Within HSE06, Cu substituting for Ni (3-fold site) in Ti4NbNi3Ge4 (Pm) (1 in 6) is found to have a substitution energy of 0.59 eV.
Within OFR2, gallium-site indium in Au2 Ga1 Sr1 Zn1 (I4̄m2) (sublattice concentration 1/5) (remark: doubtful: it includes the strain energy of another functional's geometry) is found to have a substitution energy of 0.09 eV.
Within PBEsol+D3(BJ), germanium-site aluminum in Be1 Ge1 Na2 Se4 (I4̄) (sublattice concentration 1/4) (remark: doubtful: it includes the strain energy of another functional's geometry) is found to have a substitution energy of -0.32 eV.
Within SevenNet-0 (machine-learned potential), hafnium-site scandium (15-fold site) in As4 Hf2 Pd4 Ti1 (P1) (sublattice concentration 1/6) is found to have a substitution energy of -0.68 eV.